Calculated properties

TiZrBa2O6 (space group #99), uniaxial strain ε = +1% along [100] / DFT-LDA / strain-induced change in total energy 1.106 meV atom⁻¹ / uniaxial stress σ (positive in tension) 2.655 GPa
Hf3ZrO8 (space group Pmm2), +1.6% biaxial strain in the (100) plane / DFT (PBEsol) / strain-induced change in total energy 4.706 meV atom⁻¹ / mean in-plane stress (negative in compression) 4.524 GPa
Bi3Sr4 (space group #220), ε = +2.4% along [111], all other strain components zero / PET-MAD-S 1.6 (machine-learned potential) / strain-induced change in total energy 2.889 meV atom⁻¹ / uniaxial stress σ (positive in tension) 1.027 GPa
NbBiLi2O6 (space group #148), +0.5% isotropic strain within the (0001) plane / PET-MAD-S 1.6 (machine-learned potential) / strain-induced change in total energy 0.320 meV atom⁻¹ / mean in-plane stress (negative in compression) 0.908 GPa
PdCuNi2Co2 (space group #156), uniaxial strain ε = -1% along [0001] / EAM (force field) / strain-induced change in total energy 0.873 meV atom⁻¹ / uniaxial stress σ (positive in tension) -2.341 GPa
AgCoMo3Nb3 (space group #146), (0001) plane strained biaxially by +1.5%, remaining dimensions unchanged / MACE-MPA-0 (machine-learned potential) / strain-induced change in total energy 8.511 meV atom⁻¹ / mean in-plane stress (negative in compression) 5.392 GPa
L12 Au3Pd, uniaxial strain ε = -3% along [001] / PET-OMat-S (machine-learned potential) / strain-induced change in total energy 1.504 meV atom⁻¹ / uniaxial stress σ (positive in tension) -0.858 GPa
ZrHfO4 (space group #65), applied [100]–[010] shear of +6.75% / SevenNet-l3i5+D3(BJ) (machine-learned potential) / strain-induced change in total energy 5.810 meV atom⁻¹ / shear stress 2.162 GPa